Computed values

r2SCAN+rVV10 predicts that Cl₂ on (2×1) Si₀.₅Ge₀.₅(100) with the dimer dangling bonds saturated by chlorine, one Cl per dimer atom (adsorbed without dissociation, 0.82/nm²) (remark: one random arrangement of the alloy; at best metastable, as a reacted form is lower in r2SCAN+rVV10) has a minimum non-bonding Cl···Cl separation, adsorbate to surface of 3.07 Å and a largest change in Cl-Cl bond length on adsorption of 0.011 Å.

r2SCAN+rVV10 predicts that Si₂Cl₆ on the Si(100)-(2×1):Cl surface, one Cl on every dimer atom (adsorbed without dissociation, 0.85/nm²) has a minimum non-bonding Cl···Cl separation, adsorbate to surface of 3.62 Å, a largest change in Si-Si bond length on adsorption of 0.032 Å and a largest Δr(Si–Cl) upon adsorption of 0.004 Å.